First-principles data

Compound & Symmetry & System & Method & Remark & Result \\
\hline
AlN & - & Gaᵢ migration, path: the lowest for long-range travel within one plane, charge +3 & PBEsol & a rival form or path lies close; not checked against measurements & volume of migration, defined as +∂Em/∂p 5.6 Å^3; ∂Em/∂ε_biax in the (001) plane, tensile strain positive -29 meV/%; minimum strain derivative of the migration barrier over orientations, uniaxial stress along [100] (tensile strain positive) -34 meV/%; maximum strain derivative of the migration barrier over orientations, uniaxial stress along [100] (tensile strain positive) 21 meV/% \\
HfZrO₄ & #7 & Inᵢ migration, an ordered alloy, path: the lowest for long-range travel along one line, charge +3 & PBEsol & depends on the cell's size; a rival form or path lies close; not checked against measurements & volume of migration, defined as +∂Em/∂p 0.9 Å^3; ∂Em/∂ε_biax in the (001) plane, tensile strain positive -27 meV/%; strain derivative of the migration barrier for uniaxial stress along [100] (tensile strain positive) -32 meV/% \\
bixbyite In₂O₃ & #206 & Brᵢ migration, path: the lowest for long-range travel, charge +1 & PBEsol & a rival form or path lies close; not checked against measurements & volume of migration, defined as +∂Em/∂p 0.4 Å^3; lowest slope of migration energy vs. tensile biaxial strain in the (001) plane among hop orientations -77 meV/%; rate of change of the diffusion barrier with equibiaxial tensile strain in the (001) plane, highest value over orientations 97 meV/%; minimum strain derivative of the migration barrier over orientations, uniaxial stress along [110] (tensile strain positive) -51 meV/%; maximum strain derivative of the migration barrier over orientations, uniaxial stress along [110] (tensile strain positive) 61 meV/% \\
MgO & - & Pᵢ migration, path: the lowest for long-range travel, charge +3 & HSE06 & a rival form or path lies close; not checked against measurements & volume of migration, defined as +∂Em/∂p 3.9 Å^3; lowest slope of migration energy vs. tensile biaxial strain in the (001) plane among hop orientations -157 meV/%; rate of change of the diffusion barrier with equibiaxial tensile strain in the (001) plane, highest value over orientations -6 meV/%; minimum strain derivative of the migration barrier over orientations, uniaxial stress along [110] (tensile strain positive) -124 meV/%; maximum strain derivative of the migration barrier over orientations, uniaxial stress along [110] (tensile strain positive) 55 meV/% \\
4H-SiC & - & Pᵢ migration, path: the lowest for long-range travel within one plane, charge +3 & r²SCAN & a rival form or path lies close; not checked against measurements & volume of migration, defined as +∂Em/∂p -11.2 Å^3; ∂Em/∂ε_biax in the (001) plane, tensile strain positive 278 meV/%; minimum strain derivative of the migration barrier over orientations, uniaxial stress along [100] (tensile strain positive) 89 meV/%; maximum strain derivative of the migration barrier over orientations, uniaxial stress along [100] (tensile strain positive) 152 meV/% \\
Cu & - & migration of the Ag_Cu–V_Cu pair, path: the lowest for long-range travel & PBEsol & this method missed its lab check & volume of migration, defined as +∂Em/∂p 1.6 Å^3; lowest slope of migration energy vs. tensile biaxial strain in the (111) plane among hop orientations -27 meV/%; rate of change of the diffusion barrier with equibiaxial tensile strain in the (111) plane, highest value over orientations -16 meV/%; minimum strain derivative of the migration barrier over orientations, uniaxial stress along [100] (tensile strain positive) -64 meV/%; maximum strain derivative of the migration barrier over orientations, uniaxial stress along [100] (tensile strain positive) 34 meV/% \\
HfO2 & Pca21 & N migration by the vacancy mechanism, path: the lowest for long-range travel along one line, on O's site, paired with a vacancy of O, charge +1 & PBEsol & a rival form or path lies close; not checked against measurements & volume of migration, defined as +∂Em/∂p 1.2 Å^3; ∂Em/∂ε_biax in the (001) plane, tensile strain positive -256 meV/%; strain derivative of the migration barrier for uniaxial stress along [100] (tensile strain positive) -67 meV/% \\
GaN & - & migration of the P_N–V_N pair, path: the lowest for long-range travel, charge +1 & r²SCAN & a rival form or path lies close; a doubtful electronic state; not checked against measurements & volume of migration, defined as +∂Em/∂p 2.7 Å^3; ∂Em/∂ε_biax in the (001) plane, tensile strain positive -124 meV/%; minimum strain derivative of the migration barrier over orientations, uniaxial stress along [100] (tensile strain positive) -103 meV/%; maximum strain derivative of the migration barrier over orientations, uniaxial stress along [100] (tensile strain positive) 57 meV/% \\
Ge & - & Pdᵢ migration, path: the lowest for long-range travel, charge 0 & HSE06 & the same calculation in r2SCAN missed its lab check & volume of migration, defined as +∂Em/∂p -2.7 Å^3; lowest slope of migration energy vs. tensile biaxial strain in the (001) plane among hop orientations 16 meV/%; rate of change of the diffusion barrier with equibiaxial tensile strain in the (001) plane, highest value over orientations 16 meV/%; minimum strain derivative of the migration barrier over orientations, uniaxial stress along [110] (tensile strain positive) 2 meV/%; maximum strain derivative of the migration barrier over orientations, uniaxial stress along [110] (tensile strain positive) 14 meV/% \\
hcp Co & #194 & migration of the Nb_Co–V_Co pair, path: the lowest for long-range travel & RPBE & a rival form or path lies close; this method missed its lab check & volume of migration, defined as +∂Em/∂p 2.8 Å^3; ∂Em/∂ε_biax in the (001) plane, tensile strain positive -28 meV/%; minimum strain derivative of the migration barrier over orientations, uniaxial stress along [100] (tensile strain positive) -46 meV/%; maximum strain derivative of the migration barrier over orientations, uniaxial stress along [100] (tensile strain positive) 50 meV/% \\
monoclinic ZrO₂ & - & Geᵢ migration, path: the lowest for long-range travel within one plane, charge +4 & r²SCAN & a rival form or path lies close; not checked against measurements & volume of migration, defined as +∂Em/∂p -3.6 Å^3; ∂Em/∂ε_biax in the (001) plane, tensile strain positive -99 meV/%; strain derivative of the migration barrier for uniaxial stress along [100] (tensile strain positive) 110 meV/% \\
rutile SnO2 & P42/mnm & As migration by the interstitial mechanism, path: the lowest for long-range travel, charge +3 & HSE06 & depends on the cell's size; a rival form or path lies close; not checked against measurements & volume of migration, defined as +∂Em/∂p -1.3 Å^3; ∂Em/∂ε_biax in the (001) plane, tensile strain positive 249 meV/%; strain derivative of the migration barrier for uniaxial stress along [100] (tensile strain positive) 52 meV/% \\
MnP-type NiSi & #62 & migration of the Sn_Ni–V_Ni pair, path: the lowest for long-range travel along one line & PBEsol & a rival form or path lies close; not checked against measurements & volume of migration, defined as +∂Em/∂p 3.6 Å^3; ∂Em/∂ε_biax in the (001) plane, tensile strain positive -159 meV/%; strain derivative of the migration barrier for uniaxial stress along [100] (tensile strain positive) -88 meV/% \\
α-quartz GeO2 & P3121 & F migration by the vacancy mechanism, path: the lowest for long-range travel, on O's site, paired with a vacancy of O, charge +1 & r²SCAN & a rival form or path lies close; not checked against measurements & volume of migration, defined as +∂Em/∂p -7.7 Å^3; ∂Em/∂ε_biax in the (001) plane, tensile strain positive 14 meV/%; minimum strain derivative of the migration barrier over orientations, uniaxial stress along [100] (tensile strain positive) -13 meV/%; maximum strain derivative of the migration barrier over orientations, uniaxial stress along [100] (tensile strain positive) 30 meV/% \\
rock-salt TiC & #225 & migration of the B_C–V_C pair, path: the lowest for long-range travel & RPBE & a rival form or path lies close; not checked against measurements & volume of migration, defined as +∂Em/∂p 4.8 Å^3; lowest slope of migration energy vs. tensile biaxial strain in the (001) plane among hop orientations -166 meV/%; rate of change of the diffusion barrier with equibiaxial tensile strain in the (001) plane, highest value over orientations -69 meV/%; minimum strain derivative of the migration barrier over orientations, uniaxial stress along [100] (tensile strain positive) -75 meV/%; maximum strain derivative of the migration barrier over orientations, uniaxial stress along [100] (tensile strain positive) 3 meV/% \\
monoclinic Ga₂O₃ & - & migration of the N_O–V_O pair, path: the lowest for long-range travel along one line, charge +1 & PBEsol & a rival form or path lies close; not checked against measurements & volume of migration, defined as +∂Em/∂p -0.4 Å^3; ∂Em/∂ε_biax in the (001) plane, tensile strain positive 18 meV/%; strain derivative of the migration barrier for uniaxial stress along [100] (tensile strain positive) -37 meV/% \\
WC-type TaN & - & migration of the F_N–V_N pair, path: the lowest for long-range travel within one plane & PBEsol & a rival form or path lies close; a doubtful electronic state; not checked against measurements & volume of migration, defined as +∂Em/∂p 2.4 Å^3; ∂Em/∂ε_biax in the (001) plane, tensile strain positive -31 meV/%; minimum strain derivative of the migration barrier over orientations, uniaxial stress along [100] (tensile strain positive) -39 meV/%; maximum strain derivative of the migration barrier over orientations, uniaxial stress along [100] (tensile strain positive) 46 meV/% \\
BN & #216 & Ruᵢ migration, path: the lowest for long-range travel, charge +1 & r²SCAN & a rival form or path lies close; not checked against measurements & volume of migration, defined as +∂Em/∂p -1.6 Å^3; lowest slope of migration energy vs. tensile biaxial strain in the (001) plane among hop orientations 20 meV/%; rate of change of the diffusion barrier with equibiaxial tensile strain in the (001) plane, highest value over orientations 114 meV/%; minimum strain derivative of the migration barrier over orientations, uniaxial stress along [110] (tensile strain positive) -126 meV/%; maximum strain derivative of the migration barrier over orientations, uniaxial stress along [110] (tensile strain positive) 174 meV/% \\
anatase TiO2 & I41/amd & C migration by the vacancy mechanism, path: the lowest for long-range travel along one line, on O's site, paired with a vacancy of O, charge 0 & r²SCAN & a rival form or path lies close; not checked against measurements & volume of migration, defined as +∂Em/∂p 1.2 Å^3; ∂Em/∂ε_biax in the (001) plane, tensile strain positive -33 meV/%; minimum strain derivative of the migration barrier over orientations, uniaxial stress along [100] (tensile strain positive) -63 meV/%; maximum strain derivative of the migration barrier over orientations, uniaxial stress along [100] (tensile strain positive) 36 meV/% \\
zinc-blende GaAs & F-43m & Sn migration by the interstitial mechanism, path: the lowest for long-range travel, charge +2 & HSE06 & a rival form or path lies close; the same calculation in r2SCAN missed its lab check & volume of migration, defined as +∂Em/∂p -1.0 Å^3; lowest slope of migration energy vs. tensile biaxial strain in the (001) plane among hop orientations -15 meV/%; rate of change of the diffusion barrier with equibiaxial tensile strain in the (001) plane, highest value over orientations 44 meV/%; minimum strain derivative of the migration barrier over orientations, uniaxial stress along [110] (tensile strain positive) -12 meV/%; maximum strain derivative of the migration barrier over orientations, uniaxial stress along [110] (tensile strain positive) 37 meV/% \\
Ta & #229 & Hᵢ migration, path: the lowest for long-range travel & RPBE & the same calculation in PBEsol missed its lab check & volume of migration, defined as +∂Em/∂p 0.1 Å^3; lowest slope of migration energy vs. tensile biaxial strain in the (110) plane among hop orientations -33 meV/%; rate of change of the diffusion barrier with equibiaxial tensile strain in the (110) plane, highest value over orientations 5 meV/%; minimum strain derivative of the migration barrier over orientations, uniaxial stress along [100] (tensile strain positive) -17 meV/%; maximum strain derivative of the migration barrier over orientations, uniaxial stress along [100] (tensile strain positive) 8 meV/% \\
alpha-Al2O3 & R-3c & F migration by the vacancy mechanism, path: the lowest for long-range travel, on O's site, paired with a vacancy of O, charge +3 & PBEsol & the pair may not be bound; a rival form or path lies close; not checked against measurements & volume of migration, defined as +∂Em/∂p 1.8 Å^3; ∂Em/∂ε_biax in the (001) plane, tensile strain positive -74 meV/%; minimum strain derivative of the migration barrier over orientations, uniaxial stress along [100] (tensile strain positive) -58 meV/%; maximum strain derivative of the migration barrier over orientations, uniaxial stress along [100] (tensile strain positive) 10 meV/% \\
Pt & - & Bᵢ migration, path: the lowest for long-range travel & RPBE & the same calculation in PBEsol missed its lab check & volume of migration, defined as +∂Em/∂p 2.9 Å^3; lowest slope of migration energy vs. tensile biaxial strain in the (111) plane among hop orientations -225 meV/%; rate of change of the diffusion barrier with equibiaxial tensile strain in the (111) plane, highest value over orientations 34 meV/%; strain derivative of the migration barrier for uniaxial stress along [100] (tensile strain positive) -7 meV/% \\
diamond cubic Si & Fd-3m & Ni migration by the interstitial mechanism, path: the lowest for long-range travel, charge 0 & PBEsol & a rival form or path lies close; the same calculation in r2SCAN missed its lab check & volume of migration, defined as +∂Em/∂p -3.4 Å^3; lowest slope of migration energy vs. tensile biaxial strain in the (001) plane among hop orientations 22 meV/%; rate of change of the diffusion barrier with equibiaxial tensile strain in the (001) plane, highest value over orientations 27 meV/%; minimum strain derivative of the migration barrier over orientations, uniaxial stress along [110] (tensile strain positive) 8 meV/%; maximum strain derivative of the migration barrier over orientations, uniaxial stress along [110] (tensile strain positive) 17 meV/% \\